compound, symmetry, system, functional, remark, result
aqueous-phase Si–O bond scission by H3PO4 + H3O⁺ in the SiO2 model cluster Si(OSiH3)2(OH)-OSiH3, -, "3 further explicit waters, etchant at 1 mol/L, its parts already together, associative path", ωB97M-V/C-PCM//B3LYP-D4, this method missed its lab check, G(product complex) − G(separated reactants) at 25 °C 38.5 kJ mol⁻¹
amorphous HfO2 with 6.7 OH per nm², -, "reaction [C6H6N]* + HfI4 → I* + [C6H6N]HfI3 at a full inhibitor layer of aniline (bound by aniline + OH* → C6H6N* + H2O; 4.2 per nm²), 1.19 nm² cell, gas at 10 Pa", transition-state theory on HSE06-D3(BJ)//r2SCAN+rVV10, "not checked against measurements; from a constrained structure, not a true saddle; one patch of a glass that a learned potential made; with estimated vibrations", "lg(r_net / s⁻¹) per site, competing pathways excluded, T = 150 °C -8.0; lg(r_net / s⁻¹) per site, competing pathways excluded, T = 250 °C -6.9; lg(r_net / s⁻¹) per site, competing pathways excluded, T = 350 °C -6.1"
amorphous SiO2 with one added Ir atom, -, "charge +2, Fermi level at mid-gap, mean over cells' lowest sites", r2SCAN+rVV10 on r2SCAN geometries, not checked against measurements; a learned potential made the glass, solution energy with bulk iridium as the reference state 7.53 eV; incorporation energy relative to an isolated Ir atom -0.04 eV
the gas-phase reaction SiH3OCH(CH2N(CH3)2)(CH3) → CH3N(CH3)CH2C(CH3)O + SiH4, -, -, ωB97M-V//PBE0-D3(BJ) in PySCF, this method missed its lab check on main-group barriers, "activation enthalpy ΔH‡ at 298 K, one step 254.7 kJ mol⁻¹"
amorphous phase of InGaZnO4 (3 K/ps quench), -, "O atom (neighbours Ga at 1.80 Å (which has 4 O), Ga at 1.85 Å (4 O), In at 2.16 Å (6 O); 3.65 Å from the defect) at an O vacancy holding one H (charge +1; as H on metal; the missing O was bonded to 1 In, 1 Ga and 2 Zn; nearest metals Zn at 1.8 Å, In at 2.2 Å, Zn at 2.3 Å, Zn at 3.0 Å and Ga at 3.1 Å)", HSE06 ΔSCF on r2SCAN geometries, "not checked against measurements; a learned potential made the glass; without the cell's charged background, about 0.2 eV higher per unit of positive charge", O 1s XPS binding energy shift vs. the mean over O atoms in the defect-free film 0.03 eV
bare anatase TiO2(101), -, "ordered monolayer of the alcohol C4H10O (R-OH → RO* + H*, R = butyl, H* on a surface anion), 2.58 molecules per nm², 1 per cell", rev-vdW-DF2, "this kind of calculation missed its lab check; such changes were mostly too negative; protons moved, so the layer isn't quite the equation's product", "ΔΦ (vacuum level shift, no band bending) -1.86 eV"
InAs (space group F-43m) doped with 6.6×10²⁰ cm⁻³ S occupying 3.7% of the As sublattice, -, "periodic array of neutral dopants, at the undoped r2SCAN+rVV10 lattice, no spin-orbit coupling", HSE06 on r2SCAN geometries, not checked against measurements, Fermi level relative to the conduction band minimum in the rigid-band model of the undoped host with the same number of electrons 1.391 eV; rigid-band DOS at EF of the host at the same n-type carrier concentration 3.3e+21 per eV per cm³
bare Ge(001)-2×1 surface, -, "reaction In (adatom) + Ge (top layer) → In (top layer) + Ge (adatom) (incorporation of an adatom), 2.56 nm² cell", rev-vdW-DF2//r2SCAN+rVV10, not checked against measurements, "incorporation energy E_inc, negative for favourable incorporation 0.35 eV"
ferroelectric lithium tantalate, -, "substitutional carbon impurity at the lithium site, in the growth that favours it most, with chemical potentials relative to the elements of 0 eV for C and -2.76 eV for Li", r2SCAN with HSE06 band edges, not checked against measurements, energy of formation for net charge +3 with the electron chemical potential at the VBM -6.97 eV; energy of formation for net charge +2 with the electron chemical potential at the VBM -2.60 eV; energy of formation for net charge +1 with the electron chemical potential at the VBM 1.14 eV; defect formation enthalpy with the Fermi energy at midgap 1.18 eV
reaction CH3C(CH2)C(CH3)CH3* → dmbd* + H* on Ru(10-11), -, "dmbd: 2,3-dimethylbutadiene", optB88-vdW//rev-vdW-DF2, the same calculation in rev-vdW-DF2 missed its lab check, activation barrier relative to the adsorbed reactant 0.23 eV
RuO4 adsorbed on the clean β-Mo2N(001) surface, -, "coverage 0.69 per nm², intact", vdW-DF2, "the same calculation in r2SCAN+rVV10 missed its lab check; partly dissociated, with a bond stretched by over 18%; the surface is metastable, as it has a lower form", adsorption energy E_ads (negative = exothermic) -8.18 eV
"a free-standing (0001) film of 8 cation layers cut from α (corundum, R-3c) Al2O3", -, "indexed on a 4.8 × 4.8 × 13.0 Å cell, with 1 × (O replaced by 2 Cl) on each face per 20 Å² cell", LDA on r2SCAN+rVV10 geometries, not checked against measurements, "surface energy (mean of both faces, relative to the crystal and free HCl and H2O at 0 K) 1.52 J/m2; energy relative to the bulk α (corundum, R-3c) phase and free HCl and H2O at 0 K 231.4 meV per cation; total-energy change per oxygen atom of the bare film replaced by 2 Cl, with uptake of HCl and release of H2O (exothermic if negative) -0.619 eV; absolute value of the vacuum-level discontinuity across the film 0.00 eV"
Cl transfer from adsorbed Al(CH3CH(CH2)CH3)2Cl to the Al-terminated Al3Ta(110) surface to leave adsorbed Al(CH3CH(CH2)CH3)2, -, -, rev-vdW-DF2, this method missed its lab check, "Ea,app (from the gas-phase reactant) -1.37 eV"
hexagonal gallium(III) nitride, -, "complex of a substitutional lithium impurity at the gallium site and a lithium interstitial defect, charge -1, Cs symmetry, local vibrational mode: the 4th highest of 9 found about its light atoms, in a phonon gap", r²SCAN, further local modes may be missing, fraction of the mode's kinetic energy on one N atom 2.07 Å from the defect Li atom 0.26; fraction of the mode's kinetic energy on one N atom 2.06 Å from the defect Li atom 0.24; mode kinetic energy fraction on the defect Li with the longer nearest-neighbor Li–N distance 0.24; fraction of the mode's kinetic energy on the defect Li atom that is closer to its nearest N 0.16; inclination of the vibrational motion to the crystallographic c direction for the defect lithium whose closest nitrogen is farther away 90 degrees
SiO2 (amorphous), -, "reaction Si-O + H2O → Si-OH + H-O of one molecule with one Si-O bond, at one 1.63 Å bond picked as typical, with the attacked Si bonded to 4 O, and the leaving O to 2 Si at an angle of 126° to the bond", r2SCAN on r2SCAN+rVV10 geometries, "barely checked against measurements; a learned potential made the glass; probably about 0.2 eV too low, to judge by coupled cluster on molecules", transition state energy ETS (referenced to the free gas and pristine glass) 1.52 eV; ETS − E(lowest state of the molecule beside the bond) 1.81 eV
the reaction Al(CH3CH(CH2)CH3)3Br* + TiBr3* → Al(CH3CH(CH2)CH3)2Br* + Ti(CH3CH(CH2)CH3)Br3* on Al-terminated γ-TiAl(110), -, -, harmonic transition-state theory on RPBE//rev-vdW-DF2, -, "log10 of the reverse rate constant in s⁻¹ at 300 °C, per site at unit coverages 3.0"
gaseous GeFI2⁻, -, "singlet, anion of: fluorodiiodogermyl radical", ωB97X-D3(BJ), -, ZPE correction 0.084 eV
nitrogen-on-oxygen substitutional defect in amorphous indium-gallium-zinc oxide (In:Ga:Zn molar ratio of 1:3:2), -, "at an O site originally bonded to Ga at 1.87 Å, In at 2.07 Å, In at 2.07 Å, Fermi level at the conduction band minimum, against ½N2 and ½O2", DD-PBE0, "a learned potential made the glass; not checked against measurements, and a related check on crystals missed; a single hole may be bound too weakly; one site in one model", E_f (q = 0) 4.62 eV
reaction Cu(iPr-amd)* → Cu* + iPr-amd* on Al-terminated θ-CuAl2(001) precovered with 15.9 Al per nm², -, "1.83 nm² cell, iPr-amd: N,N'-diisopropylacetamidinate", optB88-vdW//rev-vdW-DF2, "the same calculation in rev-vdW-DF2 missed its lab check on clean surfaces' barriers; the barrier may be too high, as the path starts above the reactants' lowest state; the saddle has no imaginary mode on a rigid slab", "activation barrier relative to the adsorbed reactant 0.36 eV; Ea,app (from the gas-phase reactant) -4.34 eV; ΔEa,app (covered − clean), with gas-phase reference states -0.48 eV"
molybdenum (Mo), Im-3m, "unsupported (111) film with a thickness of 2.28 nm, made, 25 atomic layers, 300 K, current along [10-1]", PBEsol on rescaled r2SCAN geometries, not checked against measurements, ballistic conductance divided by width (Gb/W) 15.5 G₀/nm; G_ballistic/A 0.533 ×10¹⁵ S/m²; ballistic conductance per unit area relative to bulk 0.432; σ/σ_bulk in the constant relaxation time approximation with τ = τ_bulk 0.169
zinc blende Al0.67Sc0.33N with Be on 4.17% of the cation sites and O on 4.17% of the anion sites, -, "stress-free, one quasi-random Al30Sc16Be2N46O2 cell", r2SCAN+rVV10, -, volume per cation site 23.07 Å3
adsorbed cyclo-C(C)CHCHCHCH on the (111) surface of iridium, -, -, optB88-vdW//rev-vdW-DF2, the same calculation in rev-vdW-DF2 missed its lab check, reaction energy of formation from gaseous CH4 and gaseous H2 5.96 eV
"F-covered monoclinic HfO2(-111), 18.3 F atoms/nm²", -, "top Hf atom (originally bonded to already come out onto the surface, 6.3 Å from its site, and has 6 F) carrying 4 OCH3 (the surface has 4 F fewer), in a rebuilt form of the surface, 1.31 nm² cell", r2SCAN+rVV10, "includes a rearrangement of the surface; the surface has many rebuilt forms, and lower ones may exist; the surface is metastable, as it has a lower form", atomic charge of Hf from Bader analysis 2.73 e; total Bader charge on the ligands -2.44 e; Hf atom outward displacement -1.28 Å; minimum bond length of the Hf atom to the surface 2.23 Å; number of bonds still linking the Hf atom to the surface 1
α-gallium(III) oxide, -, "substitutional titanium impurity at the gallium site, charge +1, no free-carrier scattering, 1e20 defects/cm³, averaged over directions", PBEsol (partly with r2SCAN force constants) + T-matrix and Boltzmann transport, the same calculation in r2SCAN missed its lab check on dopants that give free carriers; the defect's scattering is probably a little low, "lattice thermal conductivity suppression (1 − κL/κL,0) at 300 K 3.4 %; added lattice thermal resistivity Δ(1/κL) at 300 K 2.3 m K/kW"